DFT results

According to r2SCAN, Ba2SrReO6 (C2/m) has a density of states within about 0.4 eV of the Fermi level of 0.524 states/eV per atom. According to r2SCAN+SOC, TaCu2 (P6/mmm) has a density of states within about 0.4 eV of the Fermi level of 0.321 states/eV per atom. At the r2SCAN level, a neutral Pt-site vacancy (9-fold site) in Pt4Ca3Si2 (#12) (27-atom simulation cell) shows a density of states within about 0.4 eV of the Fermi level of 0.449 states/eV per atom. According to r2SCAN, Al at the Ga position (site 2 of 3) in SnGa4Zn3La2 (#21) (site fraction 1/12) has a density of states within about 0.4 eV of the Fermi level of 0.276 states/eV per atom. At the HISS level, neutral antisite Ru on the Mo sublattice in Al3Ru4Mo (#139) (32-atom simulation cell) shows a density of states within about 0.4 eV of the Fermi level of 0.282 states/eV per atom. According to rMGGAC, neutral antisite Ni on the Ga sublattice in GaZnNi (#131) (24-atom simulation cell) has a density of states within about 0.4 eV of the Fermi level of 0.436 states/eV per atom. According to r2SCAN, Cd at the Tc position in B2 TcV (site fraction 1/16) has a density of states within about 0.4 eV of the Fermi level of 0.565 states/eV per atom. At the LDA level, Li at the Ti position (6-fold site) in Ti3C2Si (#194) (5.56% Li doping) shows a density of states within about 0.4 eV of the Fermi level of 0.312 states/eV per atom. According to r2SCAN+SOC, a neutral C interstitial in Ti8Sn (I4/mmm) (27-atom cell) has a density of states within about 0.4 eV of the Fermi level of 1.102 states/eV per atom. According to r2SCAN, a neutral Ge vacancy in YbRu2Ge2 (I4/mmm) (25-atom cell) (remark: doubtful) has a density of states within about 0.4 eV of the Fermi level of 3.039 states/eV per atom. At the r2SCAN+rVV10 level, Au at the Cu position in Cu2Pt7 (#162) (site fraction 1/6) shows a density of states within about 0.4 eV of the Fermi level of 1.042 states/eV per atom. According to r2SCAN, Li at the Cu position (4-fold site) in ZnCu5O8 (#119) (site fraction 1/10) has a density of states within about 0.4 eV of the Fermi level of 0.345 states/eV per atom, a spin polarisation near the Fermi level of 77.90 %, a net spin moment of the cell of 14 μB and a largest spin moment on one atom of 0.887 μB. According to TPSS, a neutral Al vacancy in Pt6PdAl (P4/mmm) (32-atom cell) has a density of states within about 0.4 eV of the Fermi level of 1.009 states/eV per atom. At the rev-vdW-DF2 level, neutral antisite Ti on the Pd sublattice in PdRh2Ti (#123) (32-atom simulation cell) shows a density of states within about 0.4 eV of the Fermi level of 0.797 states/eV per atom. At the vdW-DF2 level, Mn at the Fe position (next to 6 Al and 2 Ga) in ordered FeGa0.25Al0.75 (#47) (site fraction 1/16) shows a density of states within about 0.4 eV of the Fermi level of 1.098 states/eV per atom, a spin polarisation near the Fermi level of -45.12 %, a net spin moment of the cell of 10.26 μB and a largest spin moment on one atom of 2.195 μB. At the HSEsol level, SnNbK2O6 (#225) shows a density of states within about 0.4 eV of the Fermi level of 0.399 states/eV per atom.